DFT results

[r2SCAN meta-GGA] P63mc phase of GaN incorporating 2.7×10²¹ Ti atoms per cm³ in place of 6.25% of its Ga atoms, periodic charge-neutral dopants, lattice of the undoped crystal from r2SCAN, site point group m, no spin-orbit coupling (remark: not checked against measurements; another form is close in energy, and other methods may prefer it; dopant states pin the Fermi level, so the carrier count is an estimate): band centre of the lowest spin-majority Ti d band within the conduction band, measured from the valence band maximum = 3.31 eV, onset of the lowest majority-spin Ti d-derived states in the conduction band above the VBM = 2.93 eV, top of the lowest majority-spin Ti d level in the conduction band above the valence band edge = 3.79 eV, occupied fraction of the lowest Ti d-derived majority-spin level inside the conduction band = 46 %, Ti weight of the lowest majority-spin Ti d level in the conduction band = 82 %